Formula; Case; Functional; Remark; QTAIM charge of the attacked Hf center [e]; Partial charge (Bader) on the leaving O [e]
amorphous HfO2; reaction Hf-O + HBr → Hf-Br + H-O of one molecule with one Hf-O bond, at one 2.17 Å bond picked for a low transition state, with the attacked Hf bonded to 7 O, and the leaving O to 4 Hf at angles of 101°, 106° and 130° to the bond, before the molecule comes; r²SCAN+rVV10; a learned potential made the glass; 2.66; -1.31